DFT results

Compound & System & Method & Remark & lg of the substrate-to-substrate uptake rate ratio, Co(0001) divided by SiOCH, T = 250 °C & lg of the substrate-to-substrate uptake rate ratio, Co(0001) divided by SiOCH, T = 350 °C \\
\hline
bare Co(0001) versus methylated amorphous SiO$_{2}$ (a model of SiOCH), with 2.8 Si-CH$_{3}$ and 1.4 OH per nm² & initial uptake of bis(ethylcyclopentadienyl)ruthenium after the inhibitor butanal (100 Pa; a layer with a one-molecule gap in each cell wherever it stays), P$_{prec}$ = 10 Pa & transition-state theory on rev-vdW-DF2//r2SCAN+rVV10 (no better than guessing on published processes) & this method missed its lab check on sticking probabilities; first steps on ideal surfaces, not a film's selectivity; one patch of a glass that a learned potential made; the slab may have a lower form; this approach missed its lab check on selectivity; uptake on Co(0001) is rough; uptake on SiOCH may be too high & 1.5 & 0.5 \\